{"compound": "bare Ru(0001)", "system": "reaction [CHO2]* + HfCl4 → Cl* + [CHO2]HfCl3* at a full inhibitor layer of HCOOH (bound by HCOOH → CHO2* + ½ H2; 7.6 per nm²), less one molecule per cell,, 1.57 nm² cell", "method": "r2SCAN+rVV10", "Bader charge of the reacting Ru atom at the transition state [e]": 0.19, "Bader charge of the reacting O atom at the transition state [e]": -1.26, "Bader charge of the reacting Hf atom at the transition state [e]": 2.60, "Bader charge of the reacting Cl atom at the transition state [e]": -0.46}